compound; symmetry; case; method; remark; maximum site-projected spin moment [μB]
K₂H₆CoP₂O₈; C2/m; -; r²SCAN+rVV10; -; 2.663
BaPb₂S₃; P3̄m1; neutral Pb_S (next to 6 Pb), simulation box of 24 atoms; r2SCAN; doubtful; 0.571
LaMn₂BSi₂; P4/mmm; -; r2SCAN; -; 1.091
Mn2Ge; I4/mmm; (001) surface, 12.3 Å film; LDA; -; 4.085
A-site-ordered perovskite LaFe₄Cu₃O₁₂; -; neutral Cu_Fe, simulation box of 40 atoms; HSE12s; doubtful; 4.217
Sm₂Ti₂O₅S₂; I4/mmm; -; HSE06; -; 4.936
Nb₂VS₆; P3̄1m; -; HISS; -; 2.199
Hf₃VS₄Se₄; Pm; -; r²SCAN+D3(BJ); doubtful: the cells may be in different spin or electronic states, so their differences needn't come from the stated change; 1.412
Cs₂LiFeCl₆; -; (110)-oriented film, ~14 Å thick; PBEsol; not the ground state; 3.868
Mg₃MnO₄ (100); I4/mmm; 6.4 Å slab; BEEF-vdW; not the ground state; 4.446
MnSe₂O₅ (001); C2/c; 10.2 Å slab; HSE06; -; 4.449
Ba₂UCuO₆ (100); I4/m; 11.4 Å slab; r2SCAN; -; 0.642